DFT results

- rutile TiO2, substitutional nickel impurity at the titanium site, charge +2, spin 1, about Cs symmetry, nucleus: Ti with 6 O at 1.81 to 2.20 Å, 2.2 Å from the atom with the most spin: PBEsol on HSE06 geometries (remark: hardly checked against measurements for such a metal; a lower, rearranged state exists; the ground state is unsure; not a gapped ground state in this method) isotropic part of the ⁴⁷Ti hyperfine tensor 1.90 MHz, dipolar hyperfine constant T for ⁴⁷Ti (A∥ = a_iso + 2T) -0.04 MHz